Simulation summary

formula & functional & remark & mass density [g/cm^3] \\
\hline
amorphous Co$_{82}$B$_6$P$_5$C$_7$ (at.%) & r2SCAN & a learned potential made the glass & 8.35 \\
non-crystalline Si$_{34.7}$O$_{56.8}$N$_{8.5}$ & r2SCAN+rVV10 & a learned potential made the glass & 2.38 \\
amorphous Al$_{0.63}$Sc$_{0.23}$Si$_{0.14}$O$_{0.63}$N$_{0.63}$ & r2SCAN+rVV10 & a learned potential made the glass & 3.22 \\
amorphous (SiO$_2$)$_{0.8}$(CaO)$_{0.2}$ & r2SCAN+rVV10 & a learned potential made the glass & 2.43 \\